Computed values

Formula & System & Theory & Remark & Result \\
\hline
amorphous gallium-zinc oxide (1:5 Ga:Zn) & Zn atom (bonded to 4 O; 2.08 Å from the defect) at an O vacancy (charge +2; the missing O was bonded to 4 Zn; nearest metals Zn at 2.1 Å, Zn at 2.6 Å, Zn at 2.7 Å, Zn at 2.8 Å and Zn at 3.4 Å) & DFT-r2SCAN & such values missed their lab check; a learned potential made the glass & ⁶⁷Zn NQCC (C_Q) 36.0 MHz; η$_Q$ 0.58 \\
amorphous gallium-zinc oxide (1:1 Ga:Zn) & Zn atom (bonded to 4 O at 1.90 to 2.05 Å), defect-free, melt-quenched sample 6 & DFT-r2SCAN & such values missed their lab check; a learned potential made the glass & ⁶⁷Zn NQCC (C_Q) -22.4 MHz; η$_Q$ 0.23 \\
amorphous indium-zinc oxide (1:5 In:Zn) & Zn atom (bonded to 4 O; 3.26 Å from the defect) at interstitial H (charge +1; as a hydroxyl; nearest metals Zn at 2.4 Å, Zn at 2.6 Å, Zn at 2.6 Å, Zn at 2.8 Å and Zn at 2.9 Å) & HSE06 on r2SCAN geometries & such values missed their lab check; a learned potential made the glass; includes a lasting rearrangement of the glass & ⁶⁷Zn NQCC (C_Q) 24.5 MHz \\